Calculated properties

Hf2ZrTiSe8 in No. 12, 2D form, 2L by HSE12s => calculated smallest valence-to-conduction band gap at the same k-point 0.822 eV
Ga2PSb in No. 12, (010) surface, slab thickness = 5.5 Å by PET-OMat-S (machine-learned potential) (remark: doubtful) => γ_surf 0.46 J m-2